compound  symmetry  case  method  remark  result
orthorhombic MoP2 (molybdenum diphosphide)  Cmc21  +2% isotropic strain within the (100) plane  DFT-LDA  -  electronic DOS in a window of about ±0.2 eV centered on the Fermi energy 0.164 states/eV per atom; strain energy 14.40 meV per atom; average in-plane normal stress (+ tensile, − compressive) 7.943 GPa
tetragonal Al6MoV  P4/mmm  -  PET-MAD-S 1.6 (machine-learned potential)  -  E_form -0.34 eV/atom
monoclinic CMo2N3Ta2  Pm  -  LDA (VWN)  -  electronic DOS in a window of about ±0.2 eV centered on the Fermi energy 0.267 states/eV per atom
NbWMo4  P3m1  -  HSE06 hybrid DFT  -  electronic DOS in a window of about ±0.2 eV centered on the Fermi energy 0.406 states/eV per atom
monoclinic Al2InN4Sc  P2/m  +1% isotropic strain within the (001) plane  HSE06+BSE  -  RI at 589 nm (incl. excitons) 2.688
tetragonal MnSe (manganese monoselenide)  I-4m2  -  LDA+U  -  highest Gamma-point phonon wavenumber of the calculated cell 224.3 cm⁻¹; highest spin magnetic moment among all atomic sites 4.436 μB
rutile germanium(IV) oxide  -  under +1.5% shear between [001] and [100]  DFT (PBEsol)  -  strain energy 0.934 meV per atom; stress in shear 2.112 GPa
Au2CdSnSe4  I-42m  -  DFT (PBEsol)  -  volume 27.0 Å³ per atom
trigonal ordered TiTa0.5Nb1.5  P3m1  lattice parameters set to Ti2TaW3 values  DFT (PBEsol)  -  electronic DOS in a window of about ±0.2 eV centered on the Fermi energy 1.363 states/eV per atom; intraband plasma frequency ωp (isotropic average) 5.240 eV; bare in-plane plasma frequency ωp,ab 4.741 eV; Drude plasma frequency for light polarized along c 6.116 eV; direction-averaged ρλ 6.917 10⁻¹⁶ Ω m²; product of resistivity and electron mean free path in the ab plane 7.892 10⁻¹⁶ Ω m²
monoclinic Ag2O7P2  C2/m  under +3.38% shear between [001] and [010]  DFT (PBEsol)  without LO-TO splitting  highest-frequency Γ mode without LO–TO splitting 1087 cm⁻¹
MgGa2SeSTe2  P1  -  HLE17  -  calculated smallest direct gap 2.029 eV
Na2ZnSiS4  I-4  -  r2SCAN+D3(BJ)-ATM  -  CBM effective mass 0.31 m₀